First-principles data

- amorphous SiO₂ surface with an OH density of 4.1 nm⁻², etch step (*O)3Si(OH) + HF(g) + NH3(g) → (*O)3SiF + H2O(g) + NH3(g) (HF replacing OH, with NH3 as the proton's relay), reactant-state bonds at one Si centre: r(Si–O) = 1.59/1.61/1.64/1.65 Å, cell area = 1.45 nm²: RPBE//r²SCAN+rVV10 (remark: r2SCAN+rVV10 missed its lab check on barriers; one patch of a glass that a learned potential made; one site of one small amorphous model; the saddle covers only part of the step; the surface is metastable, as it has a lower form) activation energy Ea, referenced to the adsorbed state 1.24 eV, energy of the transition state relative to the isolated reactants 0.03 eV, reverse reaction barrier with the products still adsorbed 0.83 eV, maximum energy climb along the path through desorption, from any state to a later one 1.24 eV
- Si(100)-(2×1), with one F on each dimer atom, etch step (*Si)GeF3 + HF(g) → *SiH + GeF4(g) (HF breaking the last Ge-Si back bond; once the site has reacted with 2 F2; Ge in place of the reacting Si atom), 1.18 nm² cell: ωB97M-V//r²SCAN+rVV10 (remark: r2SCAN+rVV10 missed its lab check on barriers) activation energy Ea, referenced to the adsorbed state 2.38 eV, energy of the transition state relative to the isolated reactants 2.00 eV, reverse reaction barrier with the products still adsorbed 2.37 eV, maximum energy climb along the path through desorption, from any state to a later one 2.38 eV
- otherwise hydrogen-covered silicon (001)-(2×1) surface, reaction SiH3Cl(g) → SiH3* + Cl* (dissociative adsorption; SiH3 goes to the Ge atom and Cl to the Si atom) at the two atoms of one dimer (bare Si and bare Ge), cell cross-section 2.36 nm² parallel to the surface: r²SCAN+rVV10 (remark: this method missed its lab check on barriers) Ea (relative to the adsorbed state) 0.19 eV, apparent activation energy (TS relative to the separated reactants) -0.23 eV, backward reaction barrier 1.96 eV, energetic span of the reaction path (largest rise from any state to a later one) 0.19 eV
- amorphous HfO₂ surface with an OH density of 6.7 nm⁻², reaction C6H13S* + H2O → HexSH + OH* at a full inhibitor layer of hexanethiol (bound by HexSH + OH* → C6H13S* + H2O; 4.2 per nm²), cell footprint 1.19 nm²: rev-vdW-DF2//r²SCAN+rVV10 (remark: r2SCAN+rVV10 missed its lab check on layers' densities and losses; one patch of a glass that a learned potential made) activation energy Ea referenced to the adsorbed state 0.97 eV, apparent barrier (transition state vs. separated reactants) 0.38 eV, final-state energy with products adsorbed, relative to reactants at infinite separation 0.34 eV, overall energy change of reaction from isolated reactants to isolated products 0.42 eV, reaction energy for desorption of the gaseous product 0.08 eV
- bare (110) face of tungsten, reaction Hf(MeCp)2Me(OMe) → Hf(MeCp)2(OMe)* + Me* (Hf(MeCp)2Me(OMe) = methoxo(methyl)bis(methylcyclopentadienyl)hafnium), cell footprint 1.13 nm²: optB88-vdW//r²SCAN+rVV10 (remark: r2SCAN+rVV10 missed its lab check on barriers; a lower path may exist; crowded by its periodic images; the adsorbed molecule has a nearly broken bond; the saddle may be that of another motion) activation energy Ea referenced to the adsorbed state 0.02 eV
- otherwise H-covered GaN(0001), reaction AlCl3(g) + NH2* → NH(AlCl2)* + HCl(g) (exchange with a surface group; the two bonds swap partners) at a surface Ga atom, H on three top atoms in four, a neighbouring Ga bears H, 1.05 nm² cell: ωB97M-V//r²SCAN+rVV10 (remark: not checked against measurements; no saddle was found; the surface rearranged as it relaxed) Ea (relative to the adsorbed state) 2.28 eV, overall barrier height, largest energy difference between any state and a later, higher one, counting desorption 2.28 eV
- amorphous Al₂O₃ surface with an OH density of 7.2 nm⁻², reaction [C4H12NSi]* + Mo(PhEt)2 → [C4H12NSi]Mo(PhEt)* + PhEt (Mo(PhEt)2 = bis(ethylbenzene)molybdenum) at a full inhibitor layer of bis(dimethylamino)dimethylsilane (bound by SiMe2(NMe2)2 + H* → SiC4H12N* + C2H7N; 1.8 per nm²), cell footprint 1.11 nm²: rev-vdW-DF2//r²SCAN+rVV10 (remark: not checked against measurements; crowded by its periodic images; from a constrained structure, not a true saddle; one patch of a glass that a learned potential made; the slab has a lower form) activation energy Ea referenced to the adsorbed state 2.09 eV
- unmodified anatase TiO₂(101), etch step *Ti + *OH + HF(g) → *Ti-F + H2O(g) (HF turning OH into H2O; once the site has reacted with 1 HF), simulation cell with a 1.16 nm² cross-section parallel to the surface: RPBE//r²SCAN+rVV10 (remark: not checked against measurements; the barrier may be largely the molecule's release from another site) activation energy Ea, referenced to the adsorbed state 0.29 eV, energy of the transition state relative to the isolated reactants 0.07 eV, reverse reaction barrier with the products still adsorbed 0.53 eV
- β-Si3N4(0001) with 6.0 NH2 and 6.0 NH per nm², reaction N-AlMe(OiPr)* + NH3 → N-Al(NH2)(OiPr)* + CH4 (co-reactant's ligand exchange; following N-H* + AlMe2(OiPr) → N-AlMe(OiPr)* + CH4; the grafted Al is bonded to one N and two NH2 of the surface), 1.50 nm² cell: ωB97M-V//r²SCAN+rVV10 (remark: r2SCAN+rVV10 missed its lab check on barriers; a lower path may exist) Ea (relative to the adsorbed state) 1.38 eV, apparent activation energy (TS relative to the separated reactants) 1.03 eV, ΔE‡_rev (referenced to an intermediate) 2.06 eV, overall barrier height, largest energy difference between any state and a later, higher one, counting desorption 1.38 eV
- otherwise clean Ge(001) surface in its 2×1 reconstruction under +1.5% in-plane strain, reaction Cl* + H* → HCl(g) (recombinative desorption) at the two atoms of one dimer (Ge-Cl and Ge-H), cell cross-section 2.64 nm² parallel to the surface: HSE06-D3(BJ)//r²SCAN+rVV10 (remark: r2SCAN+rVV10 missed its lab check on barriers) activation energy 1.61 eV, reverse activation barrier measured from the adsorbed final state 0.02 eV, overall barrier height, largest energy difference between any state and a later, higher one, counting desorption 1.91 eV
- Hf₂Si₂O₅N₂ (amorphous), reaction Si-O + H2O → Si-OH + H-O of one molecule with one Si-O bond, one bond chosen as representative, 1.59 Å long, coordination 3 O + 1 N at the attacked Si and 2 Si at the leaving O, angle at that O 171°: r²SCAN on r²SCAN+rVV10 geometries (remark: barely checked against measurements; a learned potential made the glass; other bonds change too; probably about 0.2 eV too low, to judge by coupled cluster on molecules; the search is unsure in glasses with a metal; the highest of 2 saddles; includes the molecule's move from another atom, where it may react more easily; the attacked bond doesn't fully break; a higher saddle may lie on the way) activation barrier ΔE‡ referenced to the molecule's most stable precursor state at the bond 2.81 eV
- bare (0001) face of ruthenium, reaction CHO2* → H* + CO2 at a full inhibitor layer of HCOOH (bound by HCOOH → CHO2* + ½ H2; 7.6 per nm²), cell footprint 1.57 nm²: rev-vdW-DF2//r²SCAN+rVV10 (remark: r2SCAN+rVV10 missed its lab check on layers' densities and losses; a higher saddle may lie on the way) activation barrier 0.94 eV